r²SCAN+rVV10 predicts that the reaction Si-C + NH3 → Si-NH2 + H-C of one molecule with one Si-C bond in a-SiCN:H (21 at.% H, Si46N32C26H28) (at one 1.91 Å bond picked as typical, with the attacked Si bonded to 2 N and 2 C, and the leaving C to 4 Si at angles of 98°, 118° and 137° to the bond, with the molecule beside it, before it reacts) (remark: the glass is a bond-switching model) has a Si–C distance (attacked atom to leaving atom) of 1.91 angstrom, a d(Si–N) between the attacked atom and the N from the molecule of 4.88 angstrom, an interatomic distance between the reacting molecule's N and the migrating H of 1.02 angstrom and a C···H distance (leaving atom to transferred atom) of 5.47 angstrom.

rev-vdW-DF2//PBE0-D3(BJ) gives the gas-phase reaction RuO2 → RuO + O (remark: not checked against measurements; spin-orbit coupling is treated only roughly) a heat of reaction, ΔH, at 298 K of 605.3 kJ/mol.

PBEsol predicts that V_N-S_N in beta-trisilicon tetranitride (in the lowest form on its migration path) (remark: a rival form or path lies close; not checked against measurements) has a lowest principal value of the elastic dipole tensor for q = +2, E_F = E_VBM (positive = expansive) of 10.7 eV, an elastic dipole tensor, middle principal component, q = +2, E_F at VBM, positive if the defect expands the lattice of 11.6 eV and a maximum eigenvalue of the elastic dipole tensor P_ij for q = +2 and E_F = E_VBM (positive = expansive) of 19.5 eV.

harmonic transition-state theory on rev-vdW-DF2 gives the reaction CH2C(O)O* → CH2CO* + O* on Cu(111) (remark: this method missed its lab check on barriers) a log10 k_fwd (s⁻¹) at 200 °C of 4.0, a log10 k_fwd (s⁻¹) at 300 °C of 5.8, a log10 k_fwd (s⁻¹) at 400 °C of 7.0 and a 300 °C reverse rate constant per site at unit coverages, log10(k/s⁻¹) of 12.9.

ωB97X-D3(BJ) predicts that gaseous As(O)H⁻ (doublet, anion of: hydridooxoarsenic) has an As–O interatomic distance of 1.690 angstrom, an As–H interatomic distance of 1.581 angstrom and a H–As–O valence angle of 102 °.

ωB97M-V/SMD//B3LYP-D4 with no outer waters predicts that the aqueous conversion of [Co(C2H3N4)(H2O)5]⁺ (octahedral, quartet, ligand bound by 1 ring N) to [Co(C2H4N4)(OH)(H2O)3]⁺ (square pyramidal, quartet, ligand bound by 1 ring N, protonated at ring N) (balanced by liquid water; ligand, in any protonation state: 3-amino-1,2,4-triazole) (remark: not checked against measurements) has a standard free energy change ΔG° at 25 °C of 10.4 kJ/mol.

r²SCAN ΔSCF on HSE06 geometries predicts that an O atom (bonded to 3 Al at 1.78 to 1.84 Å; 5.9 Å into the amorphous Al2O3 from the interface at the Si face (0001) of 4H-SiC) in a stack of Al2O3/4H-SiC(0001) stack (remark: atoms' shifts narrowly missed their lab check; one small model of the interface) has an O 1s core-level shift with respect to the mean binding energy in the a-Al2O3 interior of -0.16 eV.

ωB97M-V//ωB97X-D3(BJ) gives the breakup of the free Bi(NH2)3⁻ ion into separated Bi(NH2)2 and NH2⁻ fragments (remark: not checked against measurements; the ion is at best metastable; a dipole-bound anion wouldn't show in this basis) a fragmentation energy at 0 K of 1.78 eV.

HSE06 gives a double tellurium vacancy on adjacent sites of one atomic plane in suspended monolayer 2H-MoTe2 (remark: such sites, shapes and spins missed their lab check) a total spin magnetization for charge state +1 of 1 Bohr magnetons and a total spin magnetization for charge state 0 of 0.0 Bohr magnetons.

a collision-limit estimate on ωB97M-V//PBE0-D3(BJ) predicts that the gas-phase reaction Mo(thd)3 → Mo(thd)2 + thd (thd: 2,2,6,6-tetramethyl-3,5-heptanedionato) (remark: not checked against measurements) has a log₁₀ of the upper-bound high-pressure-limit rate coefficient in s⁻¹ at 200 °C of -25.5, a log₁₀ of the upper-bound high-pressure-limit rate coefficient in s⁻¹ at 300 °C of -17.2 and a log₁₀ of the upper-bound high-pressure-limit rate coefficient in s⁻¹ at 400 °C of -11.4.

r²SCAN+rVV10 predicts that the reaction Ti-O + HF → Ti-F + H-O of one molecule with one Ti-O bond in amorphous TiO2 (at one 1.79 Å bond picked for a low product, with the attacked Ti bonded to 5 O, and the leaving O to 2 Ti at an angle of 138° to the bond, with the molecule beside it, before it reacts) (remark: a learned potential made the glass; other bonds change too) has a q_Bader(attacked Ti) of 2.29 e, a Bader charge of the leaving oxygen of -1.05 e, a net atomic charge of the molecule's F from Bader analysis of -0.80 e and an atoms-in-molecules (AIM) net charge of the transferred hydrogen of 0.75 e.

LAK on r²SCAN geometries predicts that an O atom (bonded to 3 Ga; 2.95 Å from the defect) at interstitial H (charge -1; as H on metal; nearest metals Ga at 1.7 Å, In at 2.0 Å, Ga at 3.1 Å, Ga at 3.2 Å and Ga at 3.2 Å) in amorphous indium-gallium oxide (1:5 In:Ga) (remark: such values missed their lab check; a learned potential made the glass; usually not the lowest form at this charge; includes a lasting rearrangement of the glass) has a ¹⁷O QCC (C_Q) of 4.46 MHz.

rev-vdW-DF2 predicts that solid Ga2(C4H7O2)2(Et)4 (C4H7O2 has SMILES CC(=O)C(C)[O-]) (molecular crystal, space group P-1, 2 formula units per primitive cell, hypothetical packing copied from the Al analogue, an ordered model of a disordered crystal) has a mean bond length ⟨d(Ga–O)⟩ of 2.142 angstrom, a mean bond length ⟨d(Ga–C)⟩ of 1.986 angstrom, a nearest O–H distance between neighboring molecules of 2.36 angstrom, a nearest C–H distance between neighboring molecules of 2.71 angstrom and a shortest intermolecular hydrogen–hydrogen contact distance of 2.15 angstrom.

PBE0-D3(BJ)//ωB97X-D3(BJ) gives e + HfCl4(NH3) → NH3 + HfCl4+ + 2e (dissociative ionization, gas phase) (remark: not checked against measurements) a 0 K thermochemical threshold energy of 12.18 eV.

r²SCAN+rVV10 gives single Ru atom on freestanding monolayer h-BN with a tetravacancy (one B and its three nearest neighbours missing) (where it lands) a Bader charge of Ru of 0.06 e, a site-projected moment of Ru (Hirshfeld scheme) of 1.70 Bohr magnetons, a total magnetisation of 2 Bohr magnetons and a shortest Ru–B distance d_min of 2.07 angstrom.

r²SCAN+rVV10 on rescaled r²SCAN geometries gives Cl_i in nickel monosilicide (NiSi) (No. 62) (most stable site, Cl takes a site of Si and pushes that atom out, Cl next to 6 Ni and 3 Si, one Si atom moved from its own site to a site of Ni, host Ni displaced off the lattice sites, Cl taken from HCl with release of H2) (remark: not checked against measurements; the small cell strains the interstitial, raising its energy) a solution energy E_sol excluding zero-point energy of 5.54 eV and a solution energy including r2SCAN zero-point energy of 5.52 eV.

r²SCAN-D4//ωB97X-D3(BJ) predicts that the gas-phase dissociative electron attachment e⁻ + SiCl2(SMe) → SiCl(SMe) + Cl⁻ (remark: not checked against measurements) has a 0 K thermochemical threshold energy of -0.48 eV.

HSE06 on r²SCAN geometries predicts that the 98 O atoms in amorphous indium gallium zinc oxide with an atomic ratio of In:Ga:Zn = 3:1:1 (defect-free, quenched sample 2) (remark: such values missed their lab check; a learned potential made the glass) has a site-averaged absolute value of C_Q for ¹⁷O (all O sites) of 3.22 MHz, a mean abs(C_Q) of ¹⁷O (32 sites, O–metal CN = 3) of 4.63 MHz and a mean abs(C_Q) of ¹⁷O (66 sites, O–metal CN = 4) of 2.53 MHz.

r²SCAN + SOC gives D019 MgCd3 (r2SCAN structure) a mean Fermi velocity v_F of 11.5 ×10⁵ m/s.

r²SCAN+rVV10 gives wurtzite AlN co-doped with Li (8.33% of cation sites) and V (8.33% of cation sites) (stress-free, one quasi-random Al40Li4V4N48 cell) (remark: only r2SCAN+rVV10 found the lowest electronic state) an effective CN of N of 3.8 and a mean bond distance of N to its bonded neighbours of 1.884 angstrom.

PBE0-D3(BJ)//ωB97X-D3(BJ) predicts that the gas-phase dissociative electron attachment e⁻ + Si(O)HMe → Si(O)Me⁻ + H (remark: not checked against measurements) has a 0 K thermochemical threshold energy of 1.66 eV.

rev-vdW-DF2 predicts that Fe2(CO)6(S2)(cr) (molecular crystal, space group P-1, 2 formula units per primitive cell) (remark: this method missed its lab check on differences between like compounds; melting and decomposition are ignored; this method overstates metal-organics' vapor pressures, on average over tenfold; this functional's sublimation energies depend on the pseudopotentials) has a log10(p_vap/Pa) at -25 °C of -1.1, a log10(p_vap/Pa) at 25 °C of 1.8, a log10(p_vap/Pa) at 75 °C of 3.9 and a T_subl at p_sat = 1 Torr of 305 K.

r²SCAN+rVV10 on rev-vdW-DF2 geometries predicts that an ordered monolayer of the carboxylic acid C9H18O2 (R-COOH → RCOO* + ½ H2, R = octyl) on bare W(110) substrate (4.72 molecules per nm², 1 per cell) (remark: this kind of calculation missed its lab check; such changes were mostly too negative) has a ΔΦ of -2.42 eV.

ωB97X-D3(BJ) gives the gas-phase oxidative addition Ir(EtCp) + SiH2Cl2 → IrH(SiHCl2)(EtCp) an Ir Hirshfeld charge (first reactant) of 0.04 e, a separation between the Si and H atoms of the second reactant's reacting bond of 1.47 angstrom, a Mayer bond order of the reacting Si-H bond in the second reactant of 0.94 and a q(Si) (Hirshfeld, second reactant) of 0.35 e.

optB88-vdW//rev-vdW-DF2 predicts that Al/Rh-terminated RhAl(110) with adsorbed CH3CHCH2 (remark: the same calculation in rev-vdW-DF2 missed its lab check) has an E_ad (negative = bound) of -0.98 eV and a formation energy relative to CH4(g) and H2(g) of 1.82 eV.

r2SCAN predicts that the 11 O atoms (those within 4 Å of the defect) at interstitial H (charge -1; as H on metal; nearest metals In at 1.9 Å, Zn at 1.9 Å, In at 2.3 Å, Ga at 3.1 Å and In at 3.3 Å) in InGaZnO4 (amorphous, low density, 4.75 g/cm³) (remark: not checked against measurements; a learned potential made the glass; usually not the lowest form at this charge; includes a lasting rearrangement of the glass; without the cell's charged background, about 0.2 eV higher per unit of positive charge) has an average initial-state O 1s core-level binding energy shift relative to the same atoms in the defect-free structure of -0.11 eV.

r²SCAN+rVV10//rev-vdW-DF2 predicts that Co(CH2CHCH2) adsorbed on the Si-terminated CoSi2(111) surface (remark: the same calculation in rev-vdW-DF2 missed its lab check) has a formation energy referenced to solid Co and gas-phase CH4 and H2 of 2.02 eV.

r2SCAN gives Ir_Hf in monoclinic hafnium(IV) oxide (net spin 0 μB at charge -5 and 1 μB at charge -6, in a metastable form at charge -5) (remark: the same atoms are lower as another defect; an unsure charge correction; one charge would lose its carrier to a band; such barriers missed their lab check, and real ones can be far lower) a classical electron trapping barrier from configuration-coordinate potential energy curves, defect charge -5 before capture of 0.49 eV.

transition-state theory on rev-vdW-DF2//r²SCAN+rVV10 gives the reaction Mo(PhEt)2 → Mo(PhEt)* + PhEt* (Mo(PhEt)2 = bis(ethylbenzene)molybdenum) at a full inhibitor layer of butanal (bound by butanal → C4H7O* + ½ H2; 5.6 per nm²) on clean TiN (100) facet (1.78 nm² cell, gas at 10 Pa) (remark: not checked against measurements; a structure isn't fully relaxed; a surface atom is drawn up, over an unknown barrier; from a constrained structure, not a true saddle; its electronic state is in doubt; the final products' energy is unknown; the inhibitors move aside, over an unknown barrier; with estimated vibrations) a log10 of the net rate per site in s⁻¹ at 150 °C, for this reaction in the absence of competing ones of -94.1, a log10 of the net rate per site in s⁻¹ at 250 °C, for this reaction in the absence of competing ones of -76.5 and a log10 of the net rate per site in s⁻¹ at 350 °C, for this reaction in the absence of competing ones of -64.4.

PBE0-D3(BJ)//ωB97X-D3(BJ) gives the gas-phase ion-pair formation e⁻ + Ta(iPr)F4 → Ta(iPr)F3⁺ (rearranged) + F⁻ + e⁻ (remark: not checked against measurements) a 0 K thermochemical threshold energy of 9.35 eV.

B3LYP-D4/C-PCM gives the second intermediate in the aqueous cleavage of the Si-Si bond of SiH2(OH)-SiH3 (a cluster model of silicon) by HF2⁻ (3 further explicit waters, etchant at 1 mol/L, associative path; at this point: with the bond broken and a new group on the center) an internuclear distance of the scissile Si–Si bond to the leaving group of 4.076 angstrom, a new Si–F bond length of 1.631 angstrom and an entering group–reaction centre–leaving group bond angle of 172 °.

r²SCAN+rVV10 gives one Ir atom on free-standing pristine hexagonal bilayer SiO2 (remark: this method missed its lab check; the top is a crossing of two electronic states) a relative energy of the permeation transition state (reference: isolated atom) of 0.07 eV and a transition-state energy for passing through the sheet, relative to bulk Ir of 7.65 eV.